Calculated properties

| crystal | system | theory | remark | E_vac(modified) − E_vac(unmodified), each relative to the potential deep in the slab [eV] |
|---|---|---|---|---|
| (10-10) surface of GaN, capped with one OH per top-layer Ga and one H per top-layer N, in which 1.0 OH per nm² have been replaced by F | simulation cell with a 0.99 nm² cross-section parallel to the surface | rev-vdW-DF2//r2SCAN+rVV10 | - | 0.22 |
| α-MoO3(010) following HBr adsorption on the bare surface to θ = 1.5 nm⁻² | simulation cell with a 1.29 nm² cross-section parallel to the surface | RPBE//r2SCAN+rVV10 | the slab may be too thin | -0.02 |
| initially bare HfO2(-111) (monoclinic phase), 6.9 O/nm² exchanged, 2 Br in for every O out | simulation cell with a 1.31 nm² cross-section parallel to the surface | RPBE//r2SCAN+rVV10 | a rebuilt layer, which a real surface needn't reach | 2.01 |
| Ge(100)-(2×1):H (one H on each dimer atom) after adsorbing 2.3 HF per nm² | simulation cell with a 1.28 nm² cross-section parallel to the surface | rev-vdW-DF2//r2SCAN+rVV10 | a rebuilt layer, which a real surface needn't reach; r2SCAN+rVV10 missed its lab check on level shifts | 0.45 |